Computed values

Q: What does GGA-PBEsol give for Sc3SiO [P4/mbm, #127]?
A: The bulk modulus is 121 GPa.